DFT results

Hf$_{2}$W$_{3}$CN$_{4}$ [P3m1, #156]
functional: DFT-r2SCAN
mass per unit volume: 14.98 g/cm3
nearest-neighbor distance averaged over all atoms: 2.194 Å
cell parameter a: 2.947 Å
length of lattice vector c: 14.39 Å
mean distance between the hafnium site and the 6 closest atoms: 2.290 Å

ZrSiC$_{2}$ [P3m1, #156]
functional: revTPSS
volume: 13 Å³ per atom

Al4SbAsBi2 [I-4]
functional: DFT-HSE06
E$_{f}$: -0.2 eV/atom

VPdSi$_{2}$ [P4/mmm, #123]
functional: DFT-PBEsol
E$_{f}$: -0.4 eV/atom

Ru$_{3}$Zn$_{2}$Si [P2/m, #10]
functional: DFT-r2SCAN
volume: 13 Å³ per atom

CuGa$_{3}$Sb$_{2}$Se$_{2}$ [P$\bar{4}$m2, #115]
functional: DFT-PBEsol
minimum optical phonon frequency ω$_{min}$ at the Γ point (imaginary modes negative): 43.90 cm-1

YFI$_{2}$ [P6$_{3}$/mmc, #194]
functional: DFT (LDA)
E$_{f}$: -2.7 eV/atom

Rb$_{2}$GeAs$_{2}$ [Ibam, #72]
functional: evGW0@r2SCAN
theoretical energy band gap: 1.9 eV

Zn3CdSSe2Te [Cm]
functional: DFT-HSE06
volume: 25 Å³ per atom

CoAg$_{7}$ [Fmmm, #69]
functional: BEEF-vdW
D(E) averaged from about 0.4 eV below to about 0.4 eV above E$_{F}$: 0.456 states/eV per atom
highest spin moment of any atom: 1.886 μB

CdYAuGa [F$\bar{4}$3m, #216]
functional: rSCAN
E$_{f}$: -0.6 eV/atom

Pt$_{3}$Pd$_{6}$Tl$_{2}$Cd [C2/m, #12]
functional: r2SCAN+rVV10+SOC
theoretical energy band gap: 0.0 eV

Na$_{4}$ZnAs$_{2}$ [R$\bar{3}$m, #166]
functional: DFT-PBEsol
bulk modulus: 23 GPa

RuZnGaAl [F$\bar{4}$3m, #216]
functional: DFT-HSE06
theoretical energy band gap: 0.0 eV

Ag2ZnGeTe4 [I-4]
functional: PET-OMAD-S (machine-learned potential)
E$_{f}$: -0.1 eV/atom

In$_{7}$N$_{2}$P$_{4}$As [R3m, #160]
functional: MACE-MPA-0 (machine-learned potential)
E$_{f}$: 0.0 eV/atom

Mo$_{4}$AlC$_{2}$As [P$\bar{6}$m2, #187]
functional: DFT-PBEsol
E$_{f}$: -0.2 eV/atom

ZrAu3 [P63/mmc]
functional: EAM (force field)
minimum optical phonon frequency ω$_{min}$ at the Γ point (imaginary modes negative): 37.46 cm-1

YScO$_{2}$ [R$\bar{3}$m, #166]
functional: MACE-MPA-0 (machine-learned potential)
volume: 17 Å³ per atom

VB [I41/amd]
functional: rSCAN
E$_{f}$: -0.9 eV/atom
lab value: VB (Cmcm): formation enthalpy = -138.49 kJ/mol (298 K)

Zr$_{5}$MoN$_{6}$ [P$\bar{3}$m1, #164]
functional: DFT-r2SCAN
E$_{f}$: -1.6 eV/atom

BeHgS$_{2}$ [P$\bar{4}$m2, #115], ε_[001] = -0.75%, uniaxial
functional: vdW-DF3-opt2
E$_{strain}$: 0.239 meV per atom
applied uniaxial stress (σ > 0 for tension): -0.492 GPa

MoGeAs [P4/nmm, #129]
functional: DFT-HSE06
theoretical energy band gap: 0.0 eV

infinite-layer SrCuO$_{2}$ [P4/mmm, #123]
functional: DFT-HSE06
theoretical energy band gap: 0.0 eV
lab value: SrCuO2 (phase not stated): optical gap = 1.8 eV (charge-transfer gap)

SrMg$_{3}$S$_{4}$ [P4/mmm, #123]
functional: DFT-PBEsol
E$_{f}$: -1.5 eV/atom

TiCu4 [I4/m]
functional: EAM (force field)
volume: 13 Å³ per atom

CdSnSSe [P$\bar{6}$m2, #187], in the CdPbSSe lattice
functional: PET-MAD-S 1.6 (machine-learned potential)
minimum optical phonon frequency ω$_{min}$ at the Γ point (imaginary modes negative): -27.45 cm-1

TiHfS$_{2}$Se$_{2}$ [P$\bar{3}$m1, #164], at 6 GPa
functional: r2SCAN+D3(BJ)
theoretical energy band gap: 0.0 eV

Al$_{3}$P$_{2}$As [P$\bar{4}$m2, #115]
functional: SCAN+rVV10
CBM effective mass: 0.30 m₀

Zn3MoO6 [R3], -2% biaxial strain in the (0001) plane
functional: DFT-r2SCAN
ε(0): 26

In$_{2}$O$_{3}$ [P6$_{3}$/mmc, #194]
functional: DFT-HSE06
theoretical lowest direct band-gap energy E$_{dir}$: 2.668 eV
lab value: In2O3 (bixbyite, Ia-3): band gap = 2.93 eV

HfRhNiCu [Pmmm], +0.8% biaxial strain in the (001) plane
functional: PET-OMat-S (machine-learned potential)
remark: without LO-TO splitting
highest phonon wavenumber at q = 0 (without LO–TO splitting): 229 cm-1